Bi diffusion along the Σ9 (221)[1-10] symmetric tilt grain boundary in fcc Cu
functional: r2SCAN
remark: this method missed its lab check; may depend on the cell's width
Em of the Bi–vacancy complex on Cu sites, ∥ [11-4]: 1.69 eV
Em(Bi_i) along [1-10], interstitial or interstitialcy: 0.49 eV